First-principles data

When a 2D form of PbO (+1.2% uniaxial strain in its plane, at right angles to a shortest lattice vector) is calculated with DFT-PBE, the conduction band minimum below the vacuum level is 1.96 eV. We ran PBE+D3 on a 2D form of Bi3SbS3Te3 (+2% biaxial strain in its plane) (remark: doubtful) and found that its conduction band minimum below the vacuum level is 4.94 eV. We ran DFT-PBEsol on a 2D form of GeSb2Te4 (+3% biaxial strain in its plane) (remark: doubtful) and found that its conduction band minimum below the vacuum level is 5.23 eV. We ran DFT-HSE06 on a 2D form of SnPtSe4 (on the lattice of SnPtS4) and found that its conduction band minimum below the vacuum level is 4.48 eV.